Formula & Space group & System & Method & Result \\
\hline
Cs2UO4 & Pnma & - & r2SCAN+rVV10 & magnetic moment 0.00 μB/atom \\
YBiAl2O6 & R3 & - & r2SCAN meta-GGA & ΔH_f -2.92 eV atom⁻¹ \\
Al5As3Se3 & Pmc2_1 & arsenic-site germanium & the study of a defect (r2SCAN+rVV10, against HSE06's band edges, with one trapped carrier's self-interaction removed) & defect formation energy E_f (E_F at midgap, most favorable chemical potentials) 0.73 eV \\
CdGaAlSiP4 & I-4 & - & r2SCAN meta-GGA & ΔH_f -0.42 eV atom⁻¹ \\
La2LuGa4AlO12 & Ibca & - & r2SCAN meta-GGA & bulk modulus K 168 GPa \\
Sr3CuZn2Si3 & Cmcm & - & DFT-LDA & magnetic moment 0.00 μB/atom \\
La5NiBi2 & Pnma & (001) slab & r2SCAN meta-GGA & surface formation energy 0.70 J/m^2 \\
Cd27Be6Ga2S35 & P1 & (101) slab & r2SCAN meta-GGA & surface formation energy 0.60 J/m^2 \\
KB4N4 & R-3m & - & r2SCAN+rVV10 & magnetic moment 0.00 μB/atom \\
ZnSiP2 & Pna2_1 & (010) slab & r2SCAN meta-GGA & VBM depth below vacuum 5.74 eV \\
CaLaAlHfO6 & Pc & - & r2SCAN meta-GGA & crystal density 6.71 g cm⁻³; energy above the convex hull of competing phases 42 meV per atom; cohesive energy per atom 6.90 eV atom⁻¹ \\
Mg3W2O10 & P4_2/mnm & - & r2SCAN+U & shear modulus μ 74 GPa; E-modulus 192 GPa \\